Calculated properties

When ferropseudobrookite (Ti₂FeO₅) is calculated with a search for hops corrected in HSE06 (with a learned potential, which alone relaxed some or all structures), the HSE06-calculated migration energy E_m of Cu_i along the easiest route is 0.866 eV.
When MoLa₃O₆ [R3̄, No. 148] is calculated with a search for hops corrected in HSE06 (with a learned potential, which alone relaxed some or all structures), the HSE06-calculated migration energy E_m of Cu_i along the easiest route is 1.129 eV.
We ran HSE06 (on a learned potential's structures, which DFT didn't relax again where its forces were small, with any size correction from that potential's own relaxations, and in HSE06's lattice) on SnGa₂O₄ [Ama2, No. 40] and found that its HSE06-calculated migration energy E_m of Cu_i along the easiest route is 0.678 eV.
We ran HSE06 (on a learned potential's structures, which DFT didn't relax again where its forces were small, with any size correction from that potential's own relaxations, and in HSE06's lattice) on V₃NbO₈ [Cm, No. 8] (remark: here with no correction for the supercell's size) and found that its HSE06-calculated migration energy E_m of Cu_i along the easiest route is 0.366 eV.
When Nb₆Mg₃O₁₁ [P3̄m1, No. 164] is calculated with HSE06 (on a learned potential's structures, which DFT didn't relax again where its forces were small, with any size correction from that potential's own relaxations, and in HSE06's lattice) (remark: here with no correction for the supercell's size), the HSE06-calculated migration energy E_m of Cu_i along the easiest route is 1.269 eV.
We ran HSE06 (on a learned potential's structures, which DFT didn't relax again where its forces were small, with any size correction from that potential's own relaxations, and in HSE06's lattice) on brookite TiO₂ and found that its HSE06-calculated migration energy E_m of Cu_i along the easiest route is 0.687 eV.
We ran HSE06 (on a learned potential's structures, which DFT didn't relax again where its forces were small, with any size correction from that potential's own relaxations, and in HSE06's lattice) on Mn3O4 [I41/amd] and found that its HSE06-calculated migration energy E_m of Cu_i along the easiest route is 0.388 eV.
We ran HSE06 (on a learned potential's structures, which DFT didn't relax again where its forces were small, with any size correction from that potential's own relaxations, and in HSE06's lattice) on ZrGd₂O₅ [Cmcm, No. 63] and found that its HSE06-calculated migration energy E_m of Cu_i along the easiest route is 1.371 eV.
We ran HSE06 (on a learned potential's structures, which DFT didn't relax again where its forces were small, with any size correction from that potential's own relaxations, and in HSE06's lattice) on Mo₃Ni₂O₈ [P6₃mc, No. 186] and found that its HSE06-calculated migration energy E_m of Cu_i along the easiest route is 1.183 eV.
We ran HSE06 (on a learned potential's structures, which DFT didn't relax again where its forces were small, with any size correction from that potential's own relaxations, and in HSE06's lattice) on columbite-type V₂MgO₆ (remark: here with no correction for the supercell's size) and found that its HSE06-calculated migration energy E_m of Cu_i along the easiest route is 0.916 eV.
We ran a search for hops corrected in HSE06 (with a learned potential, which alone relaxed some or all structures) on SrGd2O4 [Pnma] (ion: Cu, by: interstitial, directions: 1) and found that its HSE06-calculated migration energy E_m of Cu_i along the easiest route is 0.963 eV.
When Fe₂B₂O₅ [P1̄, No. 2] is calculated with HSE06 (on a learned potential's structures, which DFT didn't relax again where its forces were small, with any size correction from that potential's own relaxations, and in HSE06's lattice), the HSE06-calculated migration energy E_m of Cu_i along the easiest route is 0.155 eV.
When Ni2GeO4 [Fd-3m] is calculated with HSE06 (on a learned potential's structures, which DFT didn't relax again where its forces were small, with any size correction from that potential's own relaxations, and in HSE06's lattice), the HSE06-calculated migration energy E_m of Cu_i along the easiest route is 0.221 eV.
When YVO4 [I41/amd] (ion: Cu, by: interstitial, directions: 1) is calculated with a search for hops corrected in HSE06 (with a learned potential, which alone relaxed some or all structures), the HSE06-calculated migration energy E_m of Cu_i along the easiest route is 0.054 eV.
When ZnSr₂N₂ [I4/mmm, No. 139] is calculated with a search for hops corrected in HSE06 (with a learned potential, which alone relaxed some or all structures), the HSE06-calculated migration energy E_m of Cu_i along the easiest route is 1.265 eV.
When CaFeO₅As [P2₁2₁2₁, No. 19] is calculated with HSE06 (on a learned potential's structures, which DFT didn't relax again where its forces were small, with any size correction from that potential's own relaxations, and in HSE06's lattice), the HSE06-calculated migration energy E_m of Cu_i along the easiest route is 1.215 eV.